Computed values

Compound, Case, Theory, Remark, O 1s binding energy relative to the average for oxygen in the defect-free film [eV]
amorphous InGaZnO4 (cooled at 270 K/ps), "O atom (of a hydroxyl; neighbours Zn at 2.04 Å (which has 4 O), Zn at 2.08 Å (4 O), Ga at 2.17 Å (3 O); H at 0.979 Å; 0.98 Å from the defect) at interstitial H (charge -1; as a hydroxyl; nearest metals Zn at 2.4 Å, Zn at 2.5 Å, Ga at 2.5 Å, Zn at 2.9 Å and Zn at 3.1 Å)", HSE06 ΔSCF on r2SCAN geometries, "a learned potential made the glass; metals trap two of the electrons, and in HSE06 such forms are almost never as stable as charge +1; without the cell's charged background, about 0.2 eV higher per unit of positive charge", 1.56